First-principles data

YScInN3, (110) film, about 10 Å thick; DFT (LDA); CBM depth below vacuum 3.39 eV